First-principles data

With r²SCAN, we obtain for CrMn6P4 [P-6m2] a volume of 13 Å³ per atom.
Calculations on Ta6Cr7 [No. 166] with r²SCAN yield a volume of 15 Å³ per atom.
Calculations on CdHf(PO4)2 [No. 12] with r²SCAN yield a volume of 13 Å³ per atom.
With r²SCAN+U, we obtain for Ba3Mn2WO9 [No. 164] a volume of 13 Å³ per atom.
With r²SCAN, we obtain for La2Au2As3 [No. 12] a volume of 24 Å³ per atom.
Calculations on Ca2Cu3Zn2 [No. 12] with r²SCAN yield a volume of 19 Å³ per atom.
With r²SCAN, we obtain for RhZn3Ga [No. 198] a volume of 14 Å³ per atom.
Calculations on Pb2USe4 [Pbam] with r²SCAN+rVV10 yield a volume of 30 Å³ per atom.
With r²SCAN+rVV10, we obtain for SrZrAs2 [No. 194] a volume of 25 Å³ per atom.
With r²SCAN+U, we obtain for RbPbCuF6 [No. 74] a volume of 17 Å³ per atom.
Calculations on RbK4I5 [I4/mmm] with r²SCAN+rVV10 yield a volume of 44 Å³ per atom.
With r²SCAN, we obtain for Zr6NiSn2H10 [No. 190] a volume of 11 Å³ per atom.
Calculations on V2Fe3Rh3 [No. 47] with r²SCAN yield a volume of 13 Å³ per atom.
Calculations on Cs2AgH3 [No. 15] with r²SCAN yield a volume of 26 Å³ per atom.
Calculations on Ba4Mg3In [No. 123] with r²SCAN yield a volume of 41 Å³ per atom.
Calculations on Mg9V10O24 [No. 2] with r²SCAN+U yield a volume of 11 Å³ per atom.
With r²SCAN, we obtain for La2Al2Ge2C [No. 12] a volume of 21 Å³ per atom.
Calculations on CoGa2S4 [I-42m] with r²SCAN yield a volume of 21 Å³ per atom.
Calculations on C18H15Cl3PSb [P-1] with r²SCAN+rVV10 yield a volume of 12 Å³ per atom.
Calculations on Mn4GaAl3 [Pmmm] with r²SCAN yield a volume of 14 Å³ per atom.
With r²SCAN+rVV10, we obtain for Cs2KCu2Cl6 [No. 12] a volume of 31 Å³ per atom.
With r²SCAN, we obtain for Sc4SiSeS2 [No. 10] a volume of 19 Å³ per atom.
With r²SCAN, we obtain for CrNiSb2 [No. 164] a volume of 19 Å³ per atom.
With r²SCAN, we obtain for FePS [No. 31] a volume of 13 Å³ per atom.